Computed values

- In4BP2As3 (R3m, #160): DFT (r2SCAN) volume 24.5 Å³ per atom